First-principles data

InGaZnO₄ in a low-density amorphous state at 5.24 g/cm³, In atom (bonded to 4 O; 2.68 Å from the defect) at an O vacancy holding two H (charge +2; as one H on metal and a hydroxyl; the missing O was bonded to 2 Ga and 1 Zn; nearest metals Ga at 1.9 Å, Ga at 1.9 Å, Zn at 2.6 Å, In at 3.6 Å and Ga at 3.8 Å) by LAK on r2SCAN geometries (remark: such values missed their lab check, which had only other elements; a learned potential made the glass) => quadrupole coupling C_Q of ¹¹⁵In 226 MHz